Computed values

1. Na2TaNbO6 in R3, no. 146, (0001) in-plane biaxial strain of +1%: MACE-MPA-0 (machine-learned potential) ΔE vs. the undeformed cell 1.747 meV/atom, mean in-plane normal stress in the tension-positive convention 2.211 GPa
2. Ga5AlN6 in Cm, no. 8, (010) in-plane biaxial strain of +2.4%: GFN1-xTB (tight binding) ΔE vs. the undeformed cell 8.779 meV/atom, mean in-plane normal stress in the tension-positive convention 4.414 GPa
3. PtPdNi2Si4 in Pm: r2SCAN V/N 13.4 Å3/atom
4. gamma-TiCu in P4/nmm, -0.75% biaxial strain in the (110) plane: PET-OMat-S (machine-learned potential) ΔE vs. the undeformed cell 1.259 meV/atom, mean in-plane normal stress in the tension-positive convention -1.884 GPa
5. cubic potassium cadmium fluoride, under an applied pressure of 12 GPa: r2SCAN a-axis length 4.196 Å, theoretical density 4.687 g/cm³, average nearest-neighbor distance ⟨d_NN⟩ 2.272 Å, distance from potassium to the closest atom in its first coordination shell 2.967 Å, d_max from K to its first coordination shell 2.967 Å, volume strain ε_V -12.43 %
6. Ba2HfO4 in I4/mmm, -1% uniaxial strain along [001]: PBE ΔE vs. the undeformed cell 0.880 meV/atom, stress along the uniaxial loading direction (positive for tension) -1.638 GPa
7. ScGe2GaTe5 in P3m1, no. 156, (0001) in-plane biaxial strain of +1%: rVV10 (remark: doubtful) ΔE vs. the undeformed cell 0.711 meV/atom
8. Si3GeO8 in C2, no. 5: PBE computed energy band gap 4.65 eV
9. Th5Bi3 in P63/mcm: r2SCAN a-axis length 9.576 Å, c lattice constant 6.494 Å, theoretical density 11.51 g/cm³, average nearest-neighbor distance ⟨d_NN⟩ 3.247 Å
10. magnesium metagermanate (MgGeO3) in C2/m, no. 12: PBE m_e* 0.34 m_0
11. MoSTe in R3m: PET-OMAD-S+D3(BJ) (machine-learned potential) V/N 19.0 Å3/atom
12. LaAgLi in P-6m2: PET-OMat-S (machine-learned potential) lowest zone-center optical phonon frequency (negative if imaginary) 87.81 cm⁻¹
13. TaNbC in P2/m, no. 10: SCAN (remark: doubtful: it includes the strain energy of another functional's geometry) E_form -0.62 eV atom⁻¹
14. GeSnO4 in Cmmm, no. 65: GW (G0W0 from LDA) computed energy band gap 2.86 eV
15. GeSb2Se4, sheet: PBE0@PBE (remark: doubtful) CBM depth below vacuum 4.41 eV
16. Sn6S5Se in P-3m1, no. 164: PET-OMAD-S (machine-learned potential) E_form -0.46 eV atom⁻¹
17. CoNi2Cu in R3m, no. 160, ε_[11-20] = +1.2%, uniaxial: PBE magnetic moment per atom 0.68 μB per atom
18. GaScN2 in P3m1, no. 156: r2SCAN theoretical density 4.567 g/cm³, average nearest-neighbor distance ⟨d_NN⟩ 1.990 Å, a-axis length 3.373 Å, c lattice constant 5.266 Å, average nearest-neighbor distance at the 4-coordinate Sc site 2.071 Å
19. B2 WMo in Pm-3m, no. 221, ε_[111] = -4.5%, uniaxial: PBEsol a-axis length 3.127 Å, theoretical density 15.23 g/cm³, average nearest-neighbor distance ⟨d_NN⟩ 2.600 Å, distance from molybdenum to the closest atom in its first coordination shell 2.600 Å, d_max from Mo to its first coordination shell 2.743 Å, average lateral strain 1.398 %
20. Co3Ag3In2Bi2 in Pmm2, no. 25: PBE magnetic moment per atom 0.25 μB per atom
21. In2PSb in P-4m2, no. 115: PBE0 computed energy band gap 0.94 eV
22. MnFe3Co2Ni2 in Fmmm, no. 69, +2% equibiaxial strain in (001), other strain components zero: PBE average nearest-neighbor distance ⟨d_NN⟩ 2.510 Å, distance from nickel to the closest atom in its first coordination shell 2.510 Å, d_max from Ni to its first coordination shell 3.144 Å
23. RhCuAl2 in P4mm, no. 99, (001) in-plane biaxial strain of -2%: PBE V/N 13.7 Å3/atom
24. Sc2O3 in P-3m1, +3.6% uniaxial strain along [11-20], other dimensions held: PET-MAD-S 1.6 (machine-learned potential) ΔE vs. the undeformed cell 12.56 meV/atom, stress along the uniaxial loading direction (positive for tension) 9.836 GPa
25. Al8Te3Se3S2 in Pm, no. 6: PBE+D3(BJ) m_e* 0.56 m_0
26. SnSSe in I2_12_12_1, no. 24: PBE V/N 32.7 Å3/atom
27. Au2Cu2In3Sn in Pmm2, no. 25: SevenNet-0 (machine-learned potential) E_form -0.09 eV atom⁻¹
28. NbSF2 in P4/mmm, no. 123: MS2 E_form -2.00 eV atom⁻¹
29. Zn3S2Te in I-4m2: r2SCAN+D3(BJ) elastic stiffness c33 90.82 GPa, elastic stiffness c44 41.36 GPa, Poisson's ratio from the Hill-averaged bulk and shear moduli 0.304, longitudinal sound speed in the polycrystalline material 4.760 km s⁻¹, v_t (polycrystal) 2.524 km s⁻¹, Debye temperature from elastic wave velocities 299.8 K
30. Sn3Ge4C in P3m1, no. 156: LDA (remark: doubtful) density of electronic states g(E) within roughly 0.2 eV on either side of the Fermi level 0.085 states/eV per atom
31. CrGaO3 in R32, no. 155, (0001) in-plane biaxial strain of +0.75%: PBEsol out-of-plane strain ε_⊥ for the (0001) orientation -0.759 %
32. sodium iron arsenide (NaFeAs) in P4/nmm, no. 129, (001) in-plane biaxial strain of +2.4%: MS2 computed energy band gap 0.00 eV